DFT results

Task: estimate the DFT-HSE06 result for the point defect Au_i in 4H-SiC (4H polytype, charge 0, spin 1/2, about C1 symmetry) (remark: this charge is never the stable one).
Answer: combined contribution of all gold atoms to the net spin magnetisation 0.01 electrons, combined contribution of all carbon atoms to the net spin magnetisation 0.39 electrons and combined contribution of all silicon atoms to the net spin magnetisation 0.61 electrons